Simulation summary

At the HSE06 hybrid DFT level, Mn substituting for La (MnLa) in hexagonal La2O3 (charge -1, spin 5/2, about C3v symmetry, nucleus: La with 7 O at 2.35 to 2.81 Å, 5.52 Å from the atom with the most spin) (remark: hardly checked against measurements for such a metal; the isotropic part lacks core polarization) shows a smallest-magnitude principal value of the ¹³⁹La hyperfine tensor of 0.38 MHz, an intermediate-magnitude principal value of the ¹³⁹La hyperfine tensor of 0.38 MHz and an eigenvalue of the ¹³⁹La hyperfine interaction tensor with the largest absolute value of 0.91 MHz.